First-principles data

huntite-type LaFe₃B₄O₁₂, (0001) plane strained biaxially by +0.75%; DFT (r2SCAN) (remark: not the ground state); out-of-plane strain normal to (0001): -0.848 %
LaPt₂B (P6₂22), (0001) plane strained biaxially by +4.5%; DFT-PBE; out-of-plane strain normal to (0001): -6.247 %
δ-tungsten mononitride (P-6m2), (0001) plane strained biaxially by +1.2%; DFT-PBE; out-of-plane strain normal to (0001): -0.910 %
2H-gallium arsenide, (0001) plane strained biaxially by -1.5%; DFT-PBE; out-of-plane strain normal to (0001): 0.535 %
Ni₆BSi₂ (P-62m), (0001) plane strained biaxially by -0.5%; DFT-PBE; out-of-plane strain normal to (0001): 0.859 %
FeVO₃ (R3c), (0001) plane strained biaxially by -3%; DFT (r2SCAN); out-of-plane strain normal to (0001): 2.938 %
TaCrMoC3 (P3m1), +2% biaxial strain in the (0001) plane; DFT-PBE; out-of-plane strain normal to (0001): -1.818 %
InGaAl2P4 (R3m), -2% biaxial strain in the (0001) plane; DFT-PBEsol; out-of-plane strain normal to (0001): 1.137 %